Simulation summary

HSE06 run on ZrSiSe4 in I41/a finished: enthalpy of formation = -0.79 eV atom⁻¹
PET-OMat-S (machine-learned potential) run on CrAu5As (chromium gold arsenide) in P4/mmm, #123 (remark: not the ground state) finished: bulk modulus B0 = 105 GPa
AM05 run on Hf-Cd-Al compound Hf5Cd4Al in P4/mmm, #123, +1.5% (001) biaxial strain finished: density of states N(E) averaged over approximately EF ± 0.2 eV = 0.922 states/eV per atom
SevenNet-l3i5 (machine-learned potential) run on Ni7CuN2 (nickel copper nitride) in P4/mmm, #123 finished: enthalpy of formation = 0.01 eV atom⁻¹